amorphous indium gallium zinc oxide with an atomic ratio of In:Ga:Zn = 1:3:6, Zn atom (bonded to 4 O at 1.97 to 2.17 Å), defect-free, quenched sample 2 | HSE06 on r²SCAN geometries (remark: such values missed their lab check; a learned potential made the glass) | quadrupole coupling C_Q of ⁶⁷Zn: -26.1 MHz
a-InGaZnO₄ (cooling rate 270 K/ps), Zn atom (bonded to 4 O; to 5 O without the defect; 2.31 Å from the defect) at an O vacancy holding one H (charge +1; as H on metal; the missing O was bonded to 1 In and 3 Zn; nearest metals Zn at 1.9 Å, Zn at 1.9 Å, Zn at 2.3 Å, In at 2.4 Å and Ga at 3.6 Å) | r²SCAN (remark: such values missed their lab check; a learned potential made the glass) | quadrupole coupling C_Q of ⁶⁷Zn: 32.0 MHz | field-gradient asymmetry η: 0.68
In-Zn-O in the amorphous phase (In:Zn at. ratio 1:3), Zn atom (bonded to 4 O at 2.00 to 2.11 Å), defect-free, quenched sample 4 | r²SCAN with semicore states (remark: such values missed their lab check; a learned potential made the glass) | quadrupole coupling C_Q of ⁶⁷Zn: -18.8 MHz
amorphous indium gallium zinc oxide with an atomic ratio of In:Ga:Zn = 2:1:2, Zn atom (bonded to 4 O at 1.97 to 2.07 Å), defect-free, quenched sample 1 | r²SCAN with semicore states (remark: such values missed their lab check; a learned potential made the glass) | quadrupole coupling C_Q of ⁶⁷Zn: 33.7 MHz
amorphous indium gallium zinc oxide with an atomic ratio of In:Ga:Zn = 1:1:4, Zn atom (bonded to 4 O; 3.32 Å from the defect) at an O vacancy (charge +2; the missing O was bonded to 4 Zn; nearest metals Zn at 2.0 Å, Zn at 2.1 Å, Zn at 2.2 Å, Zn at 2.8 Å and Zn at 3.3 Å) | HSE06 on r²SCAN geometries (remark: such values missed their lab check; a learned potential made the glass) | quadrupole coupling C_Q of ⁶⁷Zn: -20.3 MHz
amorphous In-Ga-Zn oxide (In:Ga:Zn = 3:1:2), Zn atom (bonded to 4 O; 2.95 Å from the defect) at an O vacancy holding two H (charge 0; as two H on metals; the missing O was bonded to 2 In and 1 Ga; nearest metals In at 1.8 Å, Ga at 2.1 Å, In at 2.4 Å, Ga at 3.1 Å and Zn at 3.4 Å) | LAK on r²SCAN geometries (remark: such values missed their lab check; a learned potential made the glass; includes a lasting rearrangement of the glass) | quadrupole coupling C_Q of ⁶⁷Zn: 27.5 MHz
amorphous indium gallium zinc oxide with an atomic ratio of In:Ga:Zn = 2:1:1, Zn atom (bonded to 4 O; 3.79 Å from the defect) at an O vacancy (charge 0; the missing O was bonded to 1 Ga and 2 Zn; nearest metals Ga at 1.6 Å, Zn at 1.6 Å, Zn at 2.8 Å, Zn at 3.0 Å and Zn at 3.3 Å) | HSE06 on r²SCAN geometries (remark: such values missed their lab check; a learned potential made the glass) | quadrupole coupling C_Q of ⁶⁷Zn: 20.8 MHz
amorphous indium gallium zinc oxide with an atomic ratio of In:Ga:Zn = 1:1:2, Zn atom (bonded to 3 O; 3.46 Å from the defect) at an O vacancy holding one H (charge +1; as H on metal; the missing O was bonded to 1 In, 1 Ga and 2 Zn; nearest metals In at 2.0 Å, Zn at 2.3 Å, Zn at 2.4 Å, Ga at 2.7 Å and Zn at 3.5 Å) | r²SCAN (remark: such values missed their lab check; a learned potential made the glass; includes a lasting rearrangement of the glass) | quadrupole coupling C_Q of ⁶⁷Zn: 49.9 MHz | field-gradient asymmetry η: 0.58
amorphous indium gallium zinc oxide with an atomic ratio of In:Ga:Zn = 2:1:3, Zn atom (neighbours O at 1.88, 1.91, 1.94 and 2.12 Å; nearest metal Ga at 2.88 Å; 2.39 Å from the defect) at interstitial H (charge +1; as a hydroxyl; nearest metals Zn at 2.4 Å, Zn at 2.4 Å, In at 2.7 Å, In at 2.8 Å and In at 2.8 Å) | LAK on r²SCAN geometries (remark: such values missed their lab check; a learned potential made the glass) | quadrupole coupling C_Q of ⁶⁷Zn: -24.3 MHz | field-gradient asymmetry η: 0.87
Ga-Zn-O in the amorphous phase (Ga:Zn at. ratio 1:2), Zn atom (neighbours O at 1.94, 1.97, 2.03 and 2.15 Å; nearest metal Zn at 2.72 Å; 3.2 Å from the defect) at an O vacancy (charge +2; the missing O was bonded to 4 Zn; nearest metals Zn at 2.2 Å, Zn at 2.6 Å, Zn at 3.0 Å, Ga at 3.1 Å and Zn at 3.2 Å) | HSE06 on r²SCAN geometries (remark: such values missed their lab check; a learned potential made the glass) | quadrupole coupling C_Q of ⁶⁷Zn: 18.8 MHz | field-gradient asymmetry η: 0.48
amorphous indium gallium zinc oxide with an atomic ratio of In:Ga:Zn = 5:1:6, Zn atom (bonded to 4 O; 3.38 Å from the defect) at an O vacancy holding one H (charge +1; as H on metal; the missing O was bonded to 1 In and 3 Zn; nearest metals Zn at 1.8 Å, In at 2.1 Å, Zn at 2.4 Å, Zn at 2.4 Å and In at 3.6 Å) | LAK on r²SCAN geometries (remark: such values missed their lab check; a learned potential made the glass) | quadrupole coupling C_Q of ⁶⁷Zn: 13.5 MHz